DFT results

With B2GP-PLYP-D3(BJ)//ωB97X-D3(BJ), we obtain for the gas-phase dissociative ionization e⁻ + ZnCl2(py) → ZnCl(py) + Cl⁺ + 2 e⁻ (py: pyridine) (remark: not checked against measurements) a thermochemical threshold at 0 K of 17.60 eV.
Calculations on a shorted capacitor of polar (Pca21) Hf0.5Zr0.5O2 (001) between W(110) electrodes (8 cation planes thick, ordered alloy, bcc W strained to fit the film, abrupt single-domain model, polarization counted from cubic fluorite, with 1/2 O added and 1/2 H added for each outermost cation at its top interface, polarized away from the top interface, planes counted from the interface that the polarization points away from) with r²SCAN+rVV10 (remark: not checked against measurements) yield a g(EF) for cation layer 1 of 0.030 per eV per cation, a g(EF) for cation layer 2 of 0.0016 per eV per cation, a g(EF) for cation layer 3 of 0.00012 per eV per cation, a g(EF) for cation layer 4 of 1e-05 per eV per cation, a g(EF) for cation layer 5 of 5e-05 per eV per cation and a g(EF) for cation layer 6 of 0.00063 per eV per cation.
With transition-state theory on optB88-vdW//r²SCAN+rVV10, we obtain for MoO2Cl2 adsorbed on a full inhibitor layer of 1-hexyne (bound by BuCCH → C6H9* + ½ H2; 5.9 per nm²) on clean (110) facet of Mo (1.54 nm² cell, gas at 10 Pa) (remark: not checked against measurements; with estimated vibrations) a log10 of the equilibrium fractional coverage by the intact molecule at 400 °C, ignoring reactions of -9.3.
Calculations on Mn on Ga's site next to a vacancy of Ga in wurtzite GaN (P63mc) (net spin 4 μB at charge +1 and 5 μB at charge 0) with HISS (remark: a lower electronic state was found; the spin is unsure; such values missed their lab check) yield a vertical photoluminescence energy for electron capture at charge +1 of 2.30 eV, a vertical optical ionization energy, electron to the conduction band, initial charge state 0 of 3.84 eV, a vertical emission energy for recombination of a valence band hole with the defect in charge state 0 of 0.21 eV and an E_opt (vertical), hole photoionization to the valence band from charge +1 of 1.76 eV.
Calculations on a Ga dangling bond back-bonded to three N atoms near the interface of SiO2 on the polar faces of Al0.25Ga0.75N (0.6 Å into the Al0.25Ga0.75N from interface 1, the metal face, (0001), of Al0.25Ga0.75N against SiO2, total charge 0, reaction: Ga• + H2 → Ga-H + H) with LC-ωPBE (remark: one path at one site in one model; the H2 is bound to the site; the released atom ends up bonded, not free; not checked against measurements) yield an activation energy of the forward reaction of 1.28 eV, an activation energy of the reverse reaction of 1.24 eV and a ΔE = E_final − E_initial of 0.04 eV.
Calculations on the removal of one surface atom as AlF3(g) on initially pristine α-Al2O3(0001) after substitution of 2 F for each of 2.9 O atoms per nm² (1.37 nm² cell) with rev-vdW-DF2//r²SCAN+rVV10 (remark: not checked against measurements; an upper bound) yield a removal energy of the most easily removed site found, with surface species providing any ligands of 5.26 eV.
With ωB97M-V/C-PCM//B3LYP-D4, we obtain for the aqueous Zr(OH)2F-OZr(OH)3 + H2O2 reaction (Zr–O cleaved, etchant O–O bond preserved, ZrO2 cluster model) (3 further explicit waters, etchant at 1 mol/L, a path on which the metal first binds the new group) (remark: this method missed its lab check; a lower path may exist; the metal has fewer neighbors than in many solids, so may react far more easily than its film; the metal may hold too few waters; ωB97M-V's barriers on metals are below measured ones; forms with a further bridge, which can be much lower, were left out) a Gibbs free energy barrier at 25 °C (largest rise from the reactants or any preceding minimum, including off-path minima) of 120.2 kJ/mol and a log10 of the Eyring rate constant per bond (s⁻¹) at 25 °C and 1 M etchant of -8.3.
With PBEsol ΔSCF on r²SCAN+rVV10 geometries, we obtain for a Si atom (bonded to 2 H, and to 2 Si of the surface) of intact adsorbed SiH2 on bare Si(100), with buckled dimers (p(2×2)) (coverage 0.85 per nm²) (remark: not checked against measurements) a ΔBE(Si 2p3/2) vs. gas-phase SiH2 (reference Si bonded to 2 H) of -3.64 eV.
Calculations on a nearest-neighbor C_O–Cu_i pair in alpha-quartz SiO2 (charge +1, spin 1, about C1 symmetry, nucleus: O with 2 Si at 1.60 to 1.62 Å, 2.84 Å from the atom with the most spin) with r²SCAN on HSE06 geometries (remark: the ground state is unsure) yield a ¹⁷O quadrupole coupling constant of -4.97 MHz and an atomic spin population (Voronoi partitioning) of 0.032 electrons.
Calculations on *CH3 decomposition to *CH2 + *H over Rh(111) already covered by 7.9 CH3/nm² (1.01 nm² cell) with rev-vdW-DF2 (remark: the layer rearranges into a higher form than its reference, and a lower one may exist; the search may have missed a lower arrangement of the layer) yield a r(C···H) of the scissile bond in the transition structure of 1.68 angstrom, a magnitude of the imaginary vibrational wavenumber at the saddle point, slab kept rigid of 634 cm⁻¹, a net atomic Bader charges summed over the adsorbate in the transition state of -0.16 e and a zero-point energy contribution to the forward activation barrier of -0.13 eV.
Calculations on Ti(N(CH3)2)Cl adsorbed on Al-terminated Al3Ti(110) with rev-vdW-DF2 (remark: the program warned about an electronic state) yield a q_Bader(ads) of -0.45 e, a ΔΦ (after minus before adsorption) at one adsorbate per 1.4 nm² of -0.37 eV and a highest harmonic vibrational frequency of the adsorbate of 2984 cm⁻¹.
Calculations on polar orthorhombic (Pca21) HfO2 with Y on 12.5% of the cation sites, Ce on 6.25% of the cation sites and compensating vacancies on 3.12% of the O sites (stress-free, one quasi-random Hf26Y4Ce2O62 cell, uniform polarization reversal with oxygen crossing the cation planes, through Pbcm) with DFT-PBEsol (remark: the same calculation in r2SCAN+rVV10 missed its lab check; the polar phase is strongly distorted; real films switch at far lower fields) yield a theoretical intrinsic coercivity from the steepest slope of the polarization-reversal path, forward of 26.7 MV/cm and a homogeneous-switching coercive field from the path's steepest slope, backward of 25.7 MV/cm.
Calculations on Y_In in bixbyite In2O3 (charge +1, spin 1/2, on the In site with 6 O at a mean 2.19 Å, about C2 symmetry, nucleus: O with 4 In at 2.11 to 2.25 Å, 2.9 Å from the atom with the most spin, mean of 2 alike) with r²SCAN on HSE06 geometries yield a ¹⁷O quadrupole coupling constant of -1.87 MHz and an atomic spin population (Voronoi partitioning) of 0.035 electrons.
With DFT-r2SCAN, we obtain for SrHg (Pm-3m) (r2SCAN structure) an average carrier speed at the Fermi level of 8.19 ×10⁵ m/s.
With HISS, we obtain for Sr on Hf's site in monoclinic HfO2 (P21/c) (net spin 2 μB at charge +2 and 1 μB at charge +1, in a metastable form at charge +2) (remark: the host also self-traps holes; such values missed their lab check) an E_opt (vertical), hole photoionization to the valence band from charge +2 of 2.28 eV.
With LAK, we obtain for Lu3Ir3Ga8 (Immm) (r2SCAN structure, axes a < b < c) a G/A (ballistic) across (001) of 0.253 ×10¹⁵ S/m², a G/A (ballistic) across (100) of 0.416 ×10¹⁵ S/m², a G/A (ballistic) across (010) of 0.355 ×10¹⁵ S/m², a G/A (ballistic) across (110) of 0.410 ×10¹⁵ S/m², a G/A (ballistic) across (101) of 0.404 ×10¹⁵ S/m² and a G/A (ballistic) across (011) of 0.341 ×10¹⁵ S/m².
Calculations on a Zn atom (bonded to 4 O; 3.94 Å from the defect) at an O vacancy (charge 0; the missing O was bonded to 1 In, 2 Ga and 1 Zn; nearest metals In at 1.2 Å, Ga at 1.7 Å, Ga at 2.3 Å, Zn at 2.6 Å and In at 3.6 Å) in a-InGaZnO4 model prepared by cooling at 270 K/ps with LAK on r²SCAN geometries (remark: such values missed their lab check; a learned potential made the glass) yield a zinc-67 quadrupolar coupling C_Q of -21.4 MHz.
Calculations on the reaction of adsorbed Al(C2H5)3 with adsorbed TiI4 to give adsorbed Al(C2H5)3I and adsorbed TiI3 on Al-terminated γ-TiAl(110) with r²SCAN+rVV10//rev-vdW-DF2 (remark: this method puts whole depositions too far uphill; the energy of spin polarization is rev-vdW-DF2's; an adsorbed state has a lower form, perhaps behind a barrier; the slab's lower magnetic state isn't used) yield an energy of reaction with all species adsorbed separately of -1.28 eV.
Calculations on an O atom (bonded to 2 In and 1 Zn; 3.04 Å from the defect) at an O vacancy holding one H (charge -1; as H on metal; the missing O was bonded to 1 In and 2 Zn; nearest metals Zn at 1.9 Å, Zn at 1.9 Å, In at 2.5 Å, Zn at 3.0 Å and Ga at 3.1 Å) in amorphous In-Ga-Zn oxide (In:Ga:Zn = 1:1:4) with LAK on r²SCAN geometries (remark: such values missed their lab check; a learned potential made the glass; metals trap two of the electrons, and in HSE06 such forms are almost never as stable as charge +1; includes a lasting rearrangement of the glass) yield a nuclear quadrupole coupling constant C_Q of ¹⁷O of 5.32 MHz.
With r²SCAN+rVV10, we obtain for the reaction SiHCl3(g) → SiHCl2* + Cl* (dissociative adsorption) at the two atoms of one dimer (bare Si and bare Si) on H-covered silicon (001) surface with 2×1 periodicity, apart from the reaction site, containing one Ga atom in the nearest like top-layer site not bonded to the reaction site (no H on Ga, 2.36 nm² cell) a ZPE(TS) − ZPE(adsorbed state) of -0.02 eV, a zero-point energy correction to the transition-state energy relative to the separated reactants of -0.01 eV, a change in zero-point energy on adsorption, before reaction of 0.01 eV and a ΔE_ZPE of the product state, referenced to the separated reactants of 0.03 eV.
With TASK on r²SCAN geometries, we obtain for 3C-SiC (space group F-43m) doped with 1.8×10²¹ cm⁻³ Te occupying 3.7% of the C sites (periodic array of neutral dopants, at the undoped r2SCAN lattice, no spin-orbit coupling) (remark: not checked against measurements) a calculated forbidden energy gap of the dopant-free host of 1.990 eV.
Calculations on Al(N(CH3)2)Cl* → AlCl* + N(CH3)2* on the Al/Sc-terminated Al3Sc(111) surface with rev-vdW-DF2 yield a r(Al···N) of the scissile bond in the transition structure of 3.17 angstrom, a magnitude of the imaginary vibrational wavenumber at the saddle point, slab kept rigid of 22 cm⁻¹, a net atomic Bader charges summed over the adsorbate in the transition state of -0.71 e and a zero-point energy contribution to the forward activation barrier of -0.05 eV.
Calculations on the EI fragmentation of gaseous Fe(NO) to Fe⁺ (Fe(NO) + e⁻ → Fe⁺ + NO + 2e⁻) with ωB97M-V//ωB97X-D3(BJ) (remark: not checked against measurements; a ground state's spin is unsure; spin-contaminated) yield a thermochemical threshold at 0 K of 8.86 eV.
With binary-encounter-Bethe (BEB) theory on Hartree-Fock orbitals with an ωB97M-V threshold, we obtain for gaseous ZrH(NHMe)3 (name: hydridotris(methylamido)zirconium) (remark: not checked against measurements; Hartree-Fock's electronic state may differ from DFT's) a peak total electron-impact ionisation cross-section of 20.3 Å² and an electron energy at which the ionization cross section peaks of 76 eV.